Calculated properties

La3ScGe4Si4 in C222 was studied in DFT (PBE), where its mean bond length at the Sc site for 12-fold coordination equals 3.162 Å.